Computed values

aqueous [Sr(C2H4NO2)(OH)(H2O)6], distorted dodecahedral, singlet, ligand bound by 1 carboxyl O; ligand, in any protonation state: glycinate
functional: ωB97M-V/SMD//B3LYP-D4 with no outer waters
ligand carboxyl O–Sr Wiberg bond order: 0.05
WBI of the Sr–O(hydroxide) bond: 0.05
smallest WBI between Sr and a coordinated water molecule: 0.04
maximum Sr–OH₂ Wiberg bond index: 0.06